{"compound": "surface reaction CH3NHCH2_ads → CH3NHCH_ads + H_ads on single-crystal Ni(111)", "method": "r2SCAN+rVV10//rev-vdW-DF2", "remark": "not checked against measurements", "reaction energy (each species adsorbed separately) [eV]": 0.00}
{"compound": "surface dissociation step CH2NCHC* + * → CHNCHC* + H* on Co/Si-terminated CoSi(100)", "method": "optB88-vdW//rev-vdW-DF2", "remark": "not checked against measurements", "reaction energy (each species adsorbed separately) [eV]": 0.24}
{"compound": "cleavage of one H atom from adsorbed CH3NH2 to form CH2NH2* and H* on the Sc/Si termination of ScSi(010) (axes chosen so that c < a < b)", "method": "r2SCAN+rVV10//rev-vdW-DF2", "remark": "not checked against measurements; the program warned about an electronic state", "reaction energy (each species adsorbed separately) [eV]": 0.04}
{"compound": "Si(100)-(2×1), with one Cl on each dimer atom", "system": "etch step (*Ge)SiCl3 + *Ge-Cl → *Ge-*Ge + SiCl4(g) (SiCl4 leaving, with a neighbour's Cl; once the site has reacted with 2 Cl2; Ge in place of three of the site's Si neighbours), 1.18 nm² cell", "method": "rev-vdW-DF2//r2SCAN+rVV10", "remark": "r2SCAN+rVV10 missed its lab check on desorption; includes the strain of a crowded layer; other bonds change too", "reaction energy (to the separated products) [eV]": -1.05}
{"compound": "reaction dmap* → CH3N(CH3)CHCH(CH3)O* + H* on Si-terminated NiSi2(111)", "system": "dmap: 1-dimethylamino-2-propoxide", "method": "RPBE//rev-vdW-DF2", "remark": "not checked against measurements", "reaction energy (each species adsorbed separately) [eV]": 0.48}
{"compound": "reaction Mo(OH)* + H* → Mo* + H2O* on Mo/N-terminated β-Mo2N(001)", "method": "r2SCAN+rVV10//rev-vdW-DF2", "remark": "this method puts whole depositions too far uphill", "reaction energy (each species adsorbed separately) [eV]": 1.49}
{"compound": "amorphous SiO2 with 4.1 OH/nm²", "system": "reaction [C11H19O2]* + Hf(NMe2)4 → NMe2* + [C11H19O2]Hf(NMe2)3* (Hf(NMe2)4 = tetrakis(dimethylamido)hafnium) at a full inhibitor layer of 2,2,6,6-tetramethyl-3,5-heptanedione (enol) (bound by Hthd + OH* → C11H19O2* + H2O; 1.4 per nm²), less one molecule per cell,, 1.45 nm² surface unit cell", "method": "r2SCAN+rVV10", "remark": "not checked against measurements; one patch of a glass that a learned potential made; the slab has a lower form", "reaction energy (from the separated reactants to the adsorbed products) [eV]": 0.76}
{"compound": "dissociation of adsorbed Ru(CH2CHCHCH) into Ru* and CH2CHCHCH* on Ru(10-11)", "method": "RPBE//rev-vdW-DF2", "remark": "this method puts whole depositions too far uphill", "reaction energy (each species adsorbed separately) [eV]": 0.06}
{"compound": "bare Cu(111) surface", "system": "reaction Hf(NEtMe)4 → C12H31HfN4* + H* (by C-H scission; Hf(NEtMe)4 = tetrakis(ethylmethylamido)hafnium) at a full inhibitor layer of 3-hexyne (bound by hexyne → C6H9* + ½ H2; 2.7 per nm²), less one molecule per cell,, 1.48 nm² surface unit cell", "method": "optB88-vdW//r2SCAN+rVV10", "remark": "not checked against measurements; a product has no bond to the surface, and might desorb; the inhibitors move aside, over an unknown barrier", "reaction energy (from the separated reactants to the adsorbed products) [eV]": -0.09}
{"compound": "the reaction Si2H6* → SiH3SiH2* + H* on Rh(111) precovered with 4.0 Cl per nm²", "system": "1.01 nm² cell", "method": "optB88-vdW//rev-vdW-DF2", "remark": "not checked against measurements; it may split as it lands; a bond is so stretched that an adsorbate may be little more than its pieces; an adsorbed state may be short-lived", "reaction energy (each species adsorbed separately) [eV]": -2.75}
{"compound": "surface reaction CH3CHCHC_ads → CH2CHCHC_ads + H_ads on single-crystal Ir(111)", "method": "rev-vdW-DF2", "remark": "not checked against measurements", "reaction energy (each species adsorbed separately) [eV]": -0.19}
{"compound": "elementary step Rh(CH3CH(CH2)CH3)* ⟶ Rh* + CH3CH(CH2)CH3* on Al/Rh-terminated RhAl(110)", "method": "rev-vdW-DF2", "remark": "this method puts whole depositions too far uphill", "reaction energy (each species adsorbed separately) [eV]": 0.44}
{"compound": "bare W(110)", "system": "reaction HfCl4 → HfCl3* + Cl* at a full inhibitor layer of 1-hexyne (bound by BuCCH → C6H9* + ½ H2; 5.4 per nm²), less one molecule per cell,, 1.48 nm² cell", "method": "r2SCAN+rVV10", "remark": "not checked against measurements; other bonds change too", "reaction energy (from the separated reactants to the adsorbed products) [eV]": -0.44}
{"compound": "reaction Mo((CH3)3CN)2(N(CH3)2)2* → Mo((CH3)3CN)(N(CH3)2)2* + (CH3)3CN* on Si-terminated Mo3Si(110)", "method": "optB88-vdW//rev-vdW-DF2", "remark": "this method puts whole depositions too far uphill", "reaction energy (each species adsorbed separately) [eV]": -0.71}
{"compound": "reaction AlCpI* → Al(Cp)* + I* on Al/Ir-terminated IrAl(110)", "method": "rev-vdW-DF2", "remark": "this method puts whole depositions too far uphill", "reaction energy (each species adsorbed separately) [eV]": -0.02}
{"compound": "reaction Al(N(CH3)2)(acac)* → Al(N(CH3)2)* + acac* on Al-terminated θ-CuAl2(001)", "system": "acac: acetylacetonate", "method": "r2SCAN+rVV10//rev-vdW-DF2", "remark": "this method puts whole depositions too far uphill; the surface itself rearranges", "reaction energy (each species adsorbed separately) [eV]": 0.36}